First-principles data

According to HSE06-D3(BJ)//r2SCAN+rVV10, a neutral Ca atom on Ga's site in 2×2 Ga adatom structure of clean GaN(000-1) (periodic surface cell, 1.05 nm²) (remark: r2SCAN+rVV10 missed its lab check; the polar slab has an unscreened field) has a segregation energy from the sixth atomic layer to an adatom site, negative if favourable of -4.83 eV, a segregation energy from the sixth atomic layer to the second atomic layer, negative if favourable of -3.26 eV and an E_seg(6→4), negative = favourable of -0.57 eV.